With scalar-relativistic r2SCAN, we obtain for an isolated pair of neutral Fe and Hf atoms (lowest electronic state found, classical scattering by the repulsive part of the potential, Hf striking Fe at rest, by laboratory energy) (remark: not checked against measurements) a nuclear stopping cross section (at 420 eV) of 574 eV Å², a nuclear stopping cross section (at 1259 eV) of 1160 eV Å², a nuclear stopping cross section (at 4196 eV) of 2290 eV Å² and a nuclear stopping cross section (at 12589 eV) of 3820 eV Å².

Calculations on a pair of neutral Ar and Pt atoms in vacuum (platinum projectile, argon target at rest, energies in the laboratory system, classical scattering by the repulsive branch of the lowest state identified) with scalar-relativistic r2SCAN (remark: not checked against measurements) yield a nuclear stopping cross section (at 588 eV) of 695 eV Å², a nuclear stopping cross section (at 1765 eV) of 1320 eV Å², a nuclear stopping cross section (at 5883 eV) of 2440 eV Å² and a nuclear stopping cross section (at 17650 eV) of 3790 eV Å².

Calculations on a pair of neutral Ru and Ir atoms in vacuum (ruthenium projectile, iridium target at rest, energies in the laboratory system, classical scattering by the repulsive branch of the lowest state identified) with scalar-relativistic r2SCAN (remark: not checked against measurements) yield a nuclear stopping cross section (at 153 eV) of 332 eV Å², a nuclear stopping cross section (at 458 eV) of 686 eV Å², a nuclear stopping cross section (at 1526 eV) of 1380 eV Å² and a nuclear stopping cross section (at 4577 eV) of 2340 eV Å².

With scalar-relativistic r2SCAN, we obtain for an isolated pair of neutral Co and In atoms (lowest electronic state found, classical scattering by the repulsive part of the potential, Co striking In at rest, by laboratory energy) (remark: not checked against measurements) a nuclear stopping cross section (at 151 eV) of 295 eV Å², a nuclear stopping cross section (at 454 eV) of 551 eV Å², a nuclear stopping cross section (at 1513 eV) of 983 eV Å² and a nuclear stopping cross section (at 4540 eV) of 1590 eV Å².

With scalar-relativistic r2SCAN, we obtain for a pair of neutral Sn and Ir atoms in vacuum (iridium projectile, tin target at rest, energies in the laboratory system, classical scattering by the repulsive branch of the lowest state identified) (remark: not checked against measurements) a nuclear stopping cross section (at 262 eV) of 691 eV Å², a nuclear stopping cross section (at 786 eV) of 1370 eV Å², a nuclear stopping cross section (at 2619 eV) of 2640 eV Å² and a nuclear stopping cross section (at 7858 eV) of 4470 eV Å².

Calculations on an isolated pair of neutral P and Mo atoms (lowest electronic state found, classical scattering by the repulsive part of the potential, Mo striking P at rest, by laboratory energy) with scalar-relativistic r2SCAN (remark: not checked against measurements) yield a nuclear stopping cross section (at 410 eV) of 575 eV Å², a nuclear stopping cross section (at 1229 eV) of 1050 eV Å², a nuclear stopping cross section (at 4098 eV) of 1720 eV Å² and a nuclear stopping cross section (at 12293 eV) of 2480 eV Å².

With scalar-relativistic r2SCAN, we obtain for a pair of neutral Ru and Bi atoms in vacuum (bismuth projectile, ruthenium target at rest, energies in the laboratory system, classical scattering by the repulsive branch of the lowest state identified) (remark: not checked against measurements) a nuclear stopping cross section (at 307 eV) of 780 eV Å², a nuclear stopping cross section (at 920 eV) of 1520 eV Å², a nuclear stopping cross section (at 3068 eV) of 2900 eV Å² and a nuclear stopping cross section (at 9203 eV) of 4880 eV Å².

Calculations on an isolated pair of neutral Mg and Mn atoms (lowest electronic state found, classical scattering by the repulsive part of the potential, Mn striking Mg at rest, by laboratory energy) with scalar-relativistic r2SCAN (remark: not checked against measurements) yield a nuclear stopping cross section (at 326 eV) of 409 eV Å², a nuclear stopping cross section (at 978 eV) of 683 eV Å², a nuclear stopping cross section (at 3260 eV) of 1030 eV Å² and a nuclear stopping cross section (at 9781 eV) of 1410 eV Å².

Calculations on an isolated pair of neutral Cd and W atoms (lowest electronic state found, classical scattering by the repulsive part of the potential, Cd striking W at rest, by laboratory energy) with scalar-relativistic r2SCAN (remark: not checked against measurements) yield a nuclear stopping cross section (at 161 eV) of 408 eV Å², a nuclear stopping cross section (at 483 eV) of 787 eV Å², a nuclear stopping cross section (at 1611 eV) of 1530 eV Å² and a nuclear stopping cross section (at 4834 eV) of 2600 eV Å².

Calculations on a pair of neutral Te and Xe atoms in vacuum (tellurium projectile, xenon target at rest, energies in the laboratory system, classical scattering by the repulsive branch of the lowest state identified) with scalar-relativistic r2SCAN (remark: not checked against measurements) yield a nuclear stopping cross section (at 197 eV) of 625 eV Å², a nuclear stopping cross section (at 592 eV) of 1160 eV Å², a nuclear stopping cross section (at 1972 eV) of 2150 eV Å² and a nuclear stopping cross section (at 5916 eV) of 3400 eV Å².

Calculations on a pair of neutral S and Au atoms in vacuum (gold projectile, sulfur target at rest, energies in the laboratory system, classical scattering by the repulsive branch of the lowest state identified) with scalar-relativistic r2SCAN (remark: not checked against measurements) yield a nuclear stopping cross section (at 714 eV) of 699 eV Å², a nuclear stopping cross section (at 2143 eV) of 1340 eV Å², a nuclear stopping cross section (at 7144 eV) of 2440 eV Å² and a nuclear stopping cross section (at 21431 eV) of 3730 eV Å².

With scalar-relativistic r2SCAN, we obtain for a pair of neutral Al and Cl atoms in vacuum (chlorine projectile, aluminum target at rest, energies in the laboratory system, classical scattering by the repulsive branch of the lowest state identified) (remark: not checked against measurements) a nuclear stopping cross section (at 231 eV) of 344 eV Å², a nuclear stopping cross section (at 694 eV) of 538 eV Å², a nuclear stopping cross section (at 2314 eV) of 814 eV Å² and a nuclear stopping cross section (at 6942 eV) of 998 eV Å².

Calculations on a pair of neutral O and Ge atoms in vacuum (germanium projectile, oxygen target at rest, energies in the laboratory system, classical scattering by the repulsive branch of the lowest state identified) with scalar-relativistic r2SCAN (remark: not checked against measurements) yield a nuclear stopping cross section (at 554 eV) of 395 eV Å², a nuclear stopping cross section (at 1662 eV) of 688 eV Å², a nuclear stopping cross section (at 5540 eV) of 1080 eV Å² and a nuclear stopping cross section (at 16619 eV) of 1460 eV Å².

Calculations on a pair of neutral O and Hg atoms in vacuum (oxygen projectile, mercury target at rest, energies in the laboratory system, classical scattering by the repulsive branch of the lowest state identified) with scalar-relativistic r2SCAN (remark: not checked against measurements) yield a nuclear stopping cross section (at 108 eV) of 46.1 eV Å², a nuclear stopping cross section (at 324 eV) of 84.5 eV Å², a nuclear stopping cross section (at 1080 eV) of 146 eV Å² and a nuclear stopping cross section (at 3239 eV) of 213 eV Å².

Calculations on a pair of neutral C and Ti atoms in vacuum (titanium projectile, carbon target at rest, energies in the laboratory system, classical scattering by the repulsive branch of the lowest state identified) with scalar-relativistic r2SCAN (remark: not checked against measurements) yield a nuclear stopping cross section (at 499 eV) of 301 eV Å², a nuclear stopping cross section (at 1496 eV) of 524 eV Å², a nuclear stopping cross section (at 4985 eV) of 758 eV Å² and a nuclear stopping cross section (at 14956 eV) of 900 eV Å².

With scalar-relativistic r2SCAN, we obtain for a pair of neutral Se and Kr atoms in vacuum (selenium projectile, krypton target at rest, energies in the laboratory system, classical scattering by the repulsive branch of the lowest state identified) (remark: not checked against measurements) a nuclear stopping cross section (at 194 eV) of 440 eV Å², a nuclear stopping cross section (at 583 eV) of 797 eV Å², a nuclear stopping cross section (at 1942 eV) of 1410 eV Å² and a nuclear stopping cross section (at 5827 eV) of 2220 eV Å².